First-principles data

the Ba-Cu compound BaCu (P6$_3$/mmc, No. 194) was studied in r2SCAN+rVV10, where its field gradient Vzz (Ba) equals -2.85 ×10²¹ V/m², its field gradient's asymmetry (Ba) equals 0.00, its quadrupole coupling size (Ba) equals 16.3 MHz and its highest NQR line (Ba) equals 8.14 MHz.

Tc(CO)$_3$(OH)·H$_2$O (I$\bar{4}$, No. 82) was studied in HSE06, where its calculated least direct gap equals 4.20 eV and its calculated band gap with spin-orbit coupling equals 4.17 eV.